{"formula": "O at the Σ3 (111)[1-10] STGB of W (bcc)", "case": "interstitial, 2.87 solute atoms per nm²", "xc": "r2SCAN", "shortest O-W distance [Å]": 2.14, "Bader charge of the O solute [e]": -1.29, "expansion normal to the boundary, relative to the clean one [Å]": 0.06}